tetragonal InMg₂La (P4/mmm, tetragonal) by r²SCAN -> electrons per atom (filled shells, La 5d) 2.9, band centre from the Fermi level (filled shells, La 5d) -1.24 eV, electrons per atom (filled shells, La 4f) 0.1, band centre from the Fermi level (filled shells, La 4f) -0.83 eV, electrons per atom (filled shells, In 5s) 1.4, band centre from the Fermi level (filled shells, In 5s) -5.05 eV